DFT results

We ran PBEsol on HSE06 geometries on interstitial hydrogen neighboring a lattice vacancy in cubic diamond (carbon) (charge -1, spin 1, about C3v symmetry, nucleus: C with 4 C at 1.53 to 1.54 Å, 2.43 Å from the atom with the most spin, mean of 3 alike) and found that its isotropic ¹³C hyperfine coupling a is 12.7 MHz, its axial ¹³C hyperfine coupling b (A∥ = a + 2b) is 1.83 MHz and its net spin on the atom (in its Voronoi cell) is 0.028 electrons.

We ran DD-PBE0 on HSE06 geometries on carbon-site boron in 3C-silicon carbide (F4̄3m) (3C polytype, charge 0, spin 1/2, about C1 symmetry, nucleus: C with 4 Si at 1.88 to 1.90 Å, 3.14 Å from the atom with the most spin) and found that its isotropic ¹³C hyperfine coupling a is 8.72 MHz, its axial ¹³C hyperfine coupling b (A∥ = a + 2b) is 5.63 MHz and its net spin on the atom (in its Voronoi cell) is 0.050 electrons.